Simulation summary

amorphous Ga-Zn oxide (Ga:Zn = 2:1), Ga atom (neighbours O at 1.84, 1.91, 1.91, 1.96 and 2.06 Å; nearest metal Zn at 2.82 Å; 4.31 Å from the defect) at an O vacancy holding one H (charge 0; as H on metal; the missing O was bonded to 2 Ga and 1 Zn; nearest metals Ga at 1.7 Å, Ga at 1.9 Å, Zn at 2.0 Å, Zn at 3.1 Å and Ga at 3.3 Å) by r²SCAN (remark: not checked against measurements; a learned potential made the glass; it may ionize in a larger cell; this method's Ga and In couplings were 30 to 70% too small in two measured radicals; the isotropic part lacks core polarization; this form is never the stable one in HSE06) -> ⁶⁹Ga isotropic hyperfine coupling constant 108 MHz, ⁶⁹Ga principal HFCC (smallest in magnitude) 105 MHz, principal value of A(⁶⁹Ga) with the second-largest magnitude 105 MHz, largest-magnitude ⁶⁹Ga A-tensor principal component 113 MHz
interstitial H near the interface of SiO2 on Ge(001), 4.2 Å into the Ge from interface 2, bonded to 2 Ge at charge +1, bonded to 1 Ge at charge -1 by HISS (remark: one site in one model; its depth differs with its charge; the same calculation in HSE06 missed its lab check) -> energy of the +1/0 charge transition level above the valence-band maximum of germanium 0.56 eV, energy of the 0/-1 charge transition level above the valence-band maximum of germanium 0.63 eV
InP in F-43m, Si_In at the In core of the perfect 60° dislocation, Burgers vector 1/2⟨110⟩, line along ⟨110⟩, glide plane (111), core structure: glide set, with a 5/7 ring and a single period, one defect per 16.7 Å of line by HSE06 on r2SCAN geometries (remark: not checked against measurements) -> most stable charge state at the dislocation core with the Fermi level at mid-gap 1 e, most stable charge state in the bulk with the Fermi level at mid-gap 1 e
initially bare Mo(110), then modified (added Cl: 4.8 per nm²), recoil ejection of MoCl2 from the surface, kick along the outward normal to the group MoCl2 as a whole with ligands that it shared with its neighbours, which has 10 Mo-Mo and 4 Cl-Mo bonds to the surface and whose Mo lies 1.82 Å below the highest atom, 0.84 nm² cell at 0 K by r2SCAN molecular dynamics (remark: not checked against measurements) -> estimated outward kinetic energy E_k retained by MoCl2 after ejection by a recoil of 9.885 eV 0.21 eV, estimated outward kinetic energy E_k retained by MoCl2 after ejection by a recoil of 14.58 eV 4.94 eV